First-principles data

formula, space group, method, single-crystal elastic constant C44 [GPa], ν (Hill average)
Cu1 Ga1 Rh1 Ti1, "F-43m, cubic", BEEF-vdW, 72.88, 0.397